Calculated properties

- ZnAuLa (Pnma): r2SCAN meta-GGA mean Bader basin volume V$_{Bader}$ of La 22.4 Å³, mean Bader basin volume V$_{Bader}$ of Au 28.3 Å³, mean Bader basin volume V$_{Bader}$ of Zn 17.7 Å³